Simulation summary

Calculations on bcc vanadium with PBE yield a density of states within about 0.2 eV of the Fermi energy of 1.789 states/eV per atom and an average Fermi velocity of 3.912 10⁵ m/s.

Calculations on the (112̄0) surface of scandium indium carbide (ScIn₃C₃) [P6̄m2] (7.6 Å film) with r2SCAN yield a mean distance to the closest neighbouring atom of 2.081 Å, a distance between the top and bottom atomic planes of the slab of 6.808 Å and a minimum atomic pair distance r_min of 1.317 Å.

With PW91, we obtain for a neutral Te vacancy (next to 1 Bi and 2 Sb) in a sheet of BiSbTe₃ (20-atom cell, from the pure elements) (remark: doubtful: it includes the strain energy of another functional's geometry) a defect formation energy of 1.27 eV.

With PBEsol, we obtain for a Pb₃S₂Se(110) slab [I4/mmm] (6.1 Å film) an IP of 4.51 eV.

Calculations on the (101) surface of stishovite (silicon dioxide) (11.3 Å film) with HSE06@PBE yield an IP of 8.39 eV. As measured, SiO2 (amorphous) has an ionisation energy of 9.4 eV.

Calculations on the (110) surface of iridium cobalt cadmium silicide (IrCoCdSi) [P4mm] (4.0 Å film) with r2SCAN yield a density of states within about 0.2 eV of the Fermi energy of 0.530 states/eV per atom, a near-E_F spin polarization of -18.72 % and a maximum spin magnetic moment on a single atom of 1.648 μ_B.

With PBE, we obtain for scandium aluminum nitride (Sc₅AlN₆) [C2/m] a theoretical minimum direct energy gap of 0.431 eV.

With WC, we obtain for a neutral Mg vacancy (site 2 of 2) in ordered Mg₀.₇₅Zn₀.₂₅O [R3̄m] (32-atom cell) (remark: doubtful) a net spin magnetization integrated over the cell of 1.925 μ_B.

Calculations on the (010) surface of HfSiO4 [Cmmm] (9.7 Å film) with BLYP yield an electron affinity χ of 5.35 eV.

With HSE06@PBE, we obtain for a zirconium orthosilicate(100) slab [I4̄m2] (3.7 Å film) a theoretical energy gap of 5.59 eV. As measured, bulk ZrSiO4 (amorphous) has a band gap of 6.0 eV.

With PBE, we obtain for the (100) surface of dysprosium cobalt silicide (DyCoSi) [Pnma] (3.5 Å film) a net magnetization of 1.69 Bohr magnetons per atom.

Calculations on the (0001) surface of alpha-quartz GeO2 [P3221] (9.5 Å film) with WC (remark: doubtful: it includes the strain energy of another functional's geometry) yield a surface energy per unit area of 0.63 J/m2.